When (1,3-cyclohexadiene)(p-cymene)ruthenium adsorbed on a full inhibitor layer of (dimethylamino)trimethylsilane (bound by SiMe3(NMe2) + H* → SiC3H9* + C2H7N; 2.8 per nm²) on OH-terminated amorphous SiO$_{2}$ (4.1 OH nm⁻²) (supercell area of 1.45 nm²) is calculated with transition-state theory on ωB97M-V//r2SCAN+rVV10 (remark: not checked against measurements; one patch of a glass that a learned potential made; the slab has a lower form; with estimated vibrations), the decadic logarithm of the molecular desorption rate constant in s⁻¹ at 150 °C is 9.9, the decadic logarithm of the molecular desorption rate constant in s⁻¹ at 250 °C is 11.7 and the decadic logarithm of the molecular desorption rate constant in s⁻¹ at 350 °C is 12.8.